Simulation summary

| compound | space group | case | functional | result | expt. |
|---|---|---|---|---|---|
| high-pressure clinoenstatite (MgSiO3) | C2/c | - | HSE06+BSE | electron–hole binding energy of the lowest direct excitonic state 0.860 eV; lowest bright exciton energy 5.921 eV; n_BSE(589 nm) 1.688 | MgSiO3 (clinoenstatite): refractive index 1.654 (at 589 nm, single value for biaxial crystal) |
| Hf2IrSi2 | C2/m, no. 12 | - | MACE-MPA-0 (machine-learned potential) | isotropic shear modulus μ (Hill approximation) 87.02 GPa; VRH-averaged elastic modulus E 223.1 GPa; Poisson's ratio (Voigt–Reuss–Hill average) 0.282; speed of sound (longitudinal, polycrystalline) 4.856 km/s; S-wave velocity of the polycrystalline material 2.676 km/s; θD^el 348.4 K | - |
| PtPd3P | C2/m | +1% biaxial strain in the (001) plane | SCAN | average DOS within approximately ±0.2 eV of the Fermi level 0.422 states/eV per atom | - |
| In4Lu | P2_1/m, no. 11 | - | HSE06 | average DOS within approximately ±0.2 eV of the Fermi level 0.380 states/eV per atom | - |